[r2SCAN] amorphous In-Zn oxide (In:Zn = 2:1), O atom (bonded to 2 In and 2 Zn; to 2 In and 3 Zn without the defect; 3.76 Å from the defect) at interstitial H (charge -1; as H on metal; nearest metals In at 1.8 Å, In at 2.0 Å, Zn at 2.9 Å, Zn at 3.1 Å and In at 3.4 Å) (remark: not checked against measurements; a learned potential made the glass; usually not the lowest form at this charge; without the cell's charged background, about 0.2 eV higher per unit of positive charge; with the core hole its sign may differ): O 1s binding energy shift in the initial-state approximation, relative to the O mean in the pristine film = 0.11 eV, initial-state oxygen 1s core-electron binding energy minus that of the same atom without the defect = 0.22 eV
[r2SCAN] amorphous In-Ga-O with In:Ga = 1:5, O atom (bonded to 3 Ga; 2.92 Å from the defect) at an O vacancy holding one H (charge +1; as H on metal; the missing O was bonded to 1 In and 2 Ga; nearest metals Ga at 1.7 Å, In at 2.2 Å, Ga at 2.8 Å, Ga at 3.0 Å and Ga at 3.3 Å) (remark: not checked against measurements; a learned potential made the glass; includes a lasting rearrangement of the glass; without the cell's charged background, about 0.2 eV higher per unit of positive charge; with the core hole its sign may differ): O 1s binding energy shift in the initial-state approximation, relative to the O mean in the pristine film = -0.02 eV, initial-state oxygen 1s core-electron binding energy minus that of the same atom without the defect = -0.09 eV
[r2SCAN] amorphous Ga-Zn-O with Ga:Zn = 5:1, O atom (neighbours Ga at 1.87 Å (which has 4 O), Ga at 1.92 Å (4 O), Ga at 1.92 Å (4 O); 2.08 Å from the defect) at an O vacancy (charge +2; the missing O was bonded to 4 Ga; nearest metals Ga at 2.0 Å, Ga at 2.1 Å, Ga at 2.3 Å, Ga at 2.4 Å and Ga at 3.6 Å) (remark: not checked against measurements; a learned potential made the glass; without the cell's charged background, about 0.2 eV higher per unit of positive charge; with the core hole its sign may differ): O 1s binding energy shift in the initial-state approximation, relative to the O mean in the pristine film = 0.87 eV, initial-state oxygen 1s core-electron binding energy minus that of the same atom without the defect = 1.05 eV
[r2SCAN] amorphous In-Zn-O with In:Zn = 1:2, O atom (neighbours Zn at 1.95 Å (which has 4 O), In at 2.09 Å (6 O), Zn at 2.18 Å (5 O), In at 2.19 Å (5 O)), undefected host, quenched structure no. 4 (remark: not checked against measurements; a learned potential made the glass): O 1s binding energy shift in the initial-state approximation, relative to the O mean in the pristine film = -0.52 eV
[r2SCAN] amorphous In-Ga-O with In:Ga = 2:1, O atom (bonded to 3 In and 1 Ga; to 2 In and 1 Ga without the defect; 2.91 Å from the defect) at an O vacancy holding one H (charge +1; as H on metal; the missing O was bonded to 1 In and 2 Ga; nearest metals In at 1.6 Å, Ga at 1.9 Å, Ga at 3.2 Å, In at 3.2 Å and Ga at 3.3 Å) (remark: not checked against measurements; a learned potential made the glass; includes a lasting rearrangement of the glass; without the cell's charged background, about 0.2 eV higher per unit of positive charge; with the core hole its sign may differ): O 1s binding energy shift in the initial-state approximation, relative to the O mean in the pristine film = 0.45 eV, initial-state oxygen 1s core-electron binding energy minus that of the same atom without the defect = 0.31 eV
[r2SCAN] amorphous In-Zn-O with In:Zn = 1:5, O atom (bonded to 4 Zn; 3.19 Å from the defect) at an O vacancy with one H 2.2 Å away (charge -1; as H on metal; the missing O was bonded to 4 Zn; the metals nearest to the vacant site are Zn at 1.6 Å, Zn at 1.6 Å, Zn at 1.9 Å, Zn at 2.3 Å and Zn at 3.4 Å) (remark: not checked against measurements; a learned potential made the glass; it may ionize in a larger cell; metals trap two of the electrons, and in HSE06 such forms are almost never as stable as charge +1; without the cell's charged background, about 0.2 eV higher per unit of positive charge; with the core hole its sign may differ): O 1s binding energy shift in the initial-state approximation, relative to the O mean in the pristine film = 0.38 eV, initial-state oxygen 1s core-electron binding energy minus that of the same atom without the defect = 0.19 eV
[r2SCAN] amorphous Ga-Zn-O with Ga:Zn = 1:1, O atom (bonded to 1 Ga and 3 Zn; 3.15 Å from the defect) at an O vacancy (charge 0; the missing O was bonded to 3 Ga; nearest metals Ga at 1.5 Å, Ga at 1.9 Å, Ga at 2.1 Å, Zn at 3.2 Å and Zn at 3.6 Å) (remark: not checked against measurements; a learned potential made the glass; includes a lasting rearrangement of the glass; with the core hole its sign may differ): O 1s binding energy shift in the initial-state approximation, relative to the O mean in the pristine film = 0.36 eV, initial-state oxygen 1s core-electron binding energy minus that of the same atom without the defect = -0.18 eV
[r2SCAN] amorphous indium gallium zinc oxide with an atomic ratio of In:Ga:Zn = 1:3:2, O atom (neighbours Ga at 1.82 Å (which has 4 O), Zn at 1.90 Å (4 O), In at 2.18 Å (5 O); 3.05 Å from the defect) at an O vacancy (charge 0; the missing O was bonded to 2 Ga and 1 Zn; nearest metals Ga at 1.7 Å, Ga at 1.7 Å, Zn at 2.8 Å, Ga at 3.2 Å and Ga at 3.3 Å) (remark: not checked against measurements; a learned potential made the glass; with the core hole its sign may differ): O 1s binding energy shift in the initial-state approximation, relative to the O mean in the pristine film = -0.30 eV, initial-state oxygen 1s core-electron binding energy minus that of the same atom without the defect = -0.24 eV
[r2SCAN] amorphous Ga-Zn-O with Ga:Zn = 1:2, O atom (bonded to 3 Zn; 3.14 Å from the defect) at an O vacancy holding one H (charge +1; as H on metal; the missing O was bonded to 1 Ga and 3 Zn; nearest metals Zn at 1.8 Å, Zn at 1.9 Å, Zn at 2.8 Å, Ga at 3.0 Å and Zn at 3.2 Å) (remark: not checked against measurements; a learned potential made the glass; includes a lasting rearrangement of the glass; without the cell's charged background, about 0.2 eV higher per unit of positive charge; with the core hole its sign may differ): O 1s binding energy shift in the initial-state approximation, relative to the O mean in the pristine film = -0.57 eV, initial-state oxygen 1s core-electron binding energy minus that of the same atom without the defect = 0.17 eV
[r2SCAN] amorphous In-Zn-O with In:Zn = 1:1, O atom (bonded to 2 In and 2 Zn; 3.13 Å from the defect) at interstitial H (charge -1; as H on metal; nearest metals Zn at 1.7 Å, In at 1.9 Å, Zn at 2.9 Å, Zn at 3.3 Å and Zn at 3.4 Å) (remark: not checked against measurements; a learned potential made the glass; usually not the lowest form at this charge; includes a lasting rearrangement of the glass; without the cell's charged background, about 0.2 eV higher per unit of positive charge; with the core hole its sign may differ): O 1s binding energy shift in the initial-state approximation, relative to the O mean in the pristine film = 0.24 eV, initial-state oxygen 1s core-electron binding energy minus that of the same atom without the defect = 0.16 eV
[r2SCAN] amorphous In-Zn-O with In:Zn = 5:1, O atom (bonded to 3 In and 1 Zn; 3.29 Å from the defect) at an O vacancy holding one H (charge +1; as H on metal; the missing O was bonded to 2 In and 2 Zn; nearest metals Zn at 1.9 Å, In at 2.2 Å, In at 2.3 Å, Zn at 2.7 Å and In at 3.8 Å) (remark: not checked against measurements; a learned potential made the glass; without the cell's charged background, about 0.2 eV higher per unit of positive charge; with the core hole its sign may differ): O 1s binding energy shift in the initial-state approximation, relative to the O mean in the pristine film = 0.32 eV, initial-state oxygen 1s core-electron binding energy minus that of the same atom without the defect = 0.00 eV
[r2SCAN] amorphous In-Ga-O with In:Ga = 1:1, O atom (bonded to 4 Ga; 3.16 Å from the defect) at an O vacancy (charge 0; the missing O was bonded to 1 In and 2 Ga; nearest metals In at 1.3 Å, Ga at 1.6 Å, In at 3.5 Å, Ga at 3.5 Å and Ga at 3.5 Å) (remark: not checked against measurements; a learned potential made the glass; includes a lasting rearrangement of the glass; with the core hole its sign may differ): O 1s binding energy shift in the initial-state approximation, relative to the O mean in the pristine film = 0.20 eV, initial-state oxygen 1s core-electron binding energy minus that of the same atom without the defect = -0.36 eV
[r2SCAN] amorphous In-Ga oxide (In:Ga = 1:2), O atom (bonded to 3 Ga; 2.28 Å from the defect) at an O vacancy holding two H (charge 0; as two H on metals; the missing O was bonded to 3 Ga; nearest metals Ga at 1.9 Å, Ga at 2.3 Å, Ga at 2.7 Å, Ga at 3.0 Å and Ga at 3.3 Å) (remark: not checked against measurements; a learned potential made the glass; includes a lasting rearrangement of the glass; with the core hole its sign may differ): O 1s binding energy shift in the initial-state approximation, relative to the O mean in the pristine film = -0.34 eV, initial-state oxygen 1s core-electron binding energy minus that of the same atom without the defect = -0.38 eV
[r2SCAN] amorphous In2O3, O atom (bonded to 4 In; 2.93 Å from the defect) at interstitial H (charge -1; as a hydroxyl; nearest metals In at 2.3 Å, In at 2.6 Å, In at 2.7 Å, In at 2.9 Å and In at 3.0 Å) (remark: not checked against measurements; a learned potential made the glass; metals trap two of the electrons, and in HSE06 such forms are almost never as stable as charge +1; includes a lasting rearrangement of the glass; without the cell's charged background, about 0.2 eV higher per unit of positive charge; with the core hole its sign may differ): O 1s binding energy shift in the initial-state approximation, relative to the O mean in the pristine film = 0.43 eV, initial-state oxygen 1s core-electron binding energy minus that of the same atom without the defect = -0.02 eV
[r2SCAN] amorphous indium gallium zinc oxide with an atomic ratio of In:Ga:Zn = 3:1:1, O atom (bonded to 2 In, 1 Ga and 1 Zn; 3.99 Å from the defect) at an O vacancy with one H 3.9 Å away (charge +1; as H on metal; the missing O was bonded to 1 In and 3 Zn; the metals nearest to the vacant site are Zn at 2.0 Å, Zn at 2.1 Å, Zn at 2.4 Å, In at 2.5 Å and In at 3.0 Å) (remark: not checked against measurements; a learned potential made the glass; without the cell's charged background, about 0.2 eV higher per unit of positive charge; with the core hole its sign may differ): O 1s binding energy shift in the initial-state approximation, relative to the O mean in the pristine film = 0.68 eV, initial-state oxygen 1s core-electron binding energy minus that of the same atom without the defect = 0.50 eV
[r2SCAN] amorphous Ga2O3, O atom (bonded to 3 Ga; 2.98 Å from the defect) at interstitial H (charge -1; as H on metal; nearest metals Ga at 1.7 Å, Ga at 1.8 Å, Ga at 2.6 Å, Ga at 2.9 Å and Ga at 3.2 Å) (remark: not checked against measurements; a learned potential made the glass; usually not the lowest form at this charge; without the cell's charged background, about 0.2 eV higher per unit of positive charge; with the core hole its sign may differ): O 1s binding energy shift in the initial-state approximation, relative to the O mean in the pristine film = 0.05 eV, initial-state oxygen 1s core-electron binding energy minus that of the same atom without the defect = -0.41 eV
[r2SCAN] amorphous In-Ga-Zn oxide (In:Ga:Zn = 1:3:6), O atom (bonded to 1 Ga and 3 Zn; 3.36 Å from the defect) at interstitial H (charge -1; as H on metal; nearest metals Zn at 1.6 Å, Zn at 1.7 Å, Zn at 2.8 Å, Zn at 2.8 Å and Ga at 2.9 Å) (remark: not checked against measurements; a learned potential made the glass; usually not the lowest form at this charge; includes a lasting rearrangement of the glass; without the cell's charged background, about 0.2 eV higher per unit of positive charge; with the core hole its sign may differ): O 1s binding energy shift in the initial-state approximation, relative to the O mean in the pristine film = 0.38 eV, initial-state oxygen 1s core-electron binding energy minus that of the same atom without the defect = 0.28 eV
[r2SCAN] amorphous indium gallium zinc oxide with an atomic ratio of In:Ga:Zn = 1:1:2, O atom (neighbours Zn at 1.97 Å (which has 4 O), Zn at 2.03 Å (4 O), In at 2.08 Å (5 O), In at 2.15 Å (5 O)), undefected host, quenched structure no. 8 (remark: not checked against measurements; a learned potential made the glass): O 1s binding energy shift in the initial-state approximation, relative to the O mean in the pristine film = 0.00 eV
[r2SCAN] amorphous indium gallium zinc oxide with an atomic ratio of In:Ga:Zn = 5:1:6, O atom (bonded to 1 In and 3 Zn; 2.91 Å from the defect) at an O vacancy with one H 2.7 Å away (charge -1; as H on metal; the missing O was bonded to 1 In and 3 Zn; the metals nearest to the vacant site are Zn at 1.6 Å, Zn at 1.8 Å, In at 2.0 Å, Zn at 2.2 Å and Zn at 3.1 Å) (remark: not checked against measurements; a learned potential made the glass; it may ionize in a larger cell; metals trap two of the electrons, and in HSE06 such forms are almost never as stable as charge +1; without the cell's charged background, about 0.2 eV higher per unit of positive charge; with the core hole its sign may differ): O 1s binding energy shift in the initial-state approximation, relative to the O mean in the pristine film = 0.49 eV, initial-state oxygen 1s core-electron binding energy minus that of the same atom without the defect = 0.18 eV
[r2SCAN] amorphous In-Ga-O with In:Ga = 3:1, O atom (bonded to 4 In; 3.57 Å from the defect) at an O vacancy holding one H (charge +1; as H on metal; the missing O was bonded to 4 In; nearest metals In at 2.2 Å, In at 2.4 Å, In at 2.6 Å, In at 2.7 Å and Ga at 2.9 Å) (remark: not checked against measurements; a learned potential made the glass; without the cell's charged background, about 0.2 eV higher per unit of positive charge; with the core hole its sign may differ): O 1s binding energy shift in the initial-state approximation, relative to the O mean in the pristine film = 0.27 eV, initial-state oxygen 1s core-electron binding energy minus that of the same atom without the defect = 0.00 eV
[r2SCAN] amorphous indium gallium zinc oxide with an atomic ratio of In:Ga:Zn = 3:2:1, O atom (bonded to 2 In and 1 Ga; 3.37 Å from the defect) at an O vacancy (charge 0; the missing O was bonded to 1 In, 2 Ga and 1 Zn; nearest metals In at 1.6 Å, Ga at 1.6 Å, Ga at 2.7 Å, Zn at 3.1 Å and Ga at 3.2 Å) (remark: not checked against measurements; a learned potential made the glass; the structure isn't a minimum in HSE06; with the core hole its sign may differ): O 1s binding energy shift in the initial-state approximation, relative to the O mean in the pristine film = -0.31 eV, initial-state oxygen 1s core-electron binding energy minus that of the same atom without the defect = -0.19 eV
[r2SCAN] amorphous Ga-Zn oxide (Ga:Zn = 2:1), O atom (bonded to 2 Ga and 1 Zn; 3.23 Å from the defect) at an O vacancy with one H 2.2 Å away (charge -1; as H on metal; the missing O was bonded to 2 Ga and 1 Zn; the metals nearest to the vacant site are Ga at 1.2 Å, Zn at 1.9 Å, Ga at 2.4 Å, Ga at 2.7 Å and Zn at 3.1 Å) (remark: not checked against measurements; a learned potential made the glass; metals trap two of the electrons; without the cell's charged background, about 0.2 eV higher per unit of positive charge; with the core hole its sign may differ): O 1s binding energy shift in the initial-state approximation, relative to the O mean in the pristine film = 0.01 eV, initial-state oxygen 1s core-electron binding energy minus that of the same atom without the defect = -0.07 eV
[r2SCAN] amorphous indium gallium zinc oxide with an atomic ratio of In:Ga:Zn = 2:1:3, O atom (bonded to 4 Zn; 3.19 Å from the defect) at an O vacancy holding one H (charge -1; as H on metal; the missing O was bonded to 1 In and 3 Zn; nearest metals Zn at 2.0 Å, Zn at 2.2 Å, In at 2.2 Å, Zn at 2.4 Å and Zn at 3.2 Å) (remark: not checked against measurements; a learned potential made the glass; it may ionize in a larger cell; metals trap two of the electrons, and in HSE06 such forms are almost never as stable as charge +1; without the cell's charged background, about 0.2 eV higher per unit of positive charge; with the core hole its sign may differ): O 1s binding energy shift in the initial-state approximation, relative to the O mean in the pristine film = 0.08 eV, initial-state oxygen 1s core-electron binding energy minus that of the same atom without the defect = 0.23 eV
[r2SCAN] amorphous indium gallium zinc oxide with an atomic ratio of In:Ga:Zn = 2:1:1, O atom (bonded to 3 In and 1 Ga; 3.38 Å from the defect) at an O vacancy holding one H (charge +1; as H on metal; the missing O was bonded to 1 In, 2 Ga and 1 Zn; nearest metals Ga at 1.8 Å, Zn at 1.8 Å, In at 2.2 Å, Ga at 2.9 Å and In at 3.7 Å) (remark: not checked against measurements; a learned potential made the glass; without the cell's charged background, about 0.2 eV higher per unit of positive charge; with the core hole its sign may differ): O 1s binding energy shift in the initial-state approximation, relative to the O mean in the pristine film = 0.01 eV, initial-state oxygen 1s core-electron binding energy minus that of the same atom without the defect = -0.15 eV